diamond-cubic germanium, substitutional Cd impurity (Cd_{Ge}), at the measured lattice, charge -1, spin 1/2, about Cs symmetry, nucleus: Ge with 4 Ge at 2.44 to 2.46 Å, 6.25 Å from the atom with the most spin, mean of 2 alike
functional: DFT-HSE06
remark: probably depends on the cell's size; sensitive to the k-mesh; the isotropic part lacks core polarization
principal ⁷³Ge hyperfine value (smallest in size): -1.26 MHz
principal ⁷³Ge hyperfine value (middle in size): -1.43 MHz
principal ⁷³Ge hyperfine value (largest in size): -6.92 MHz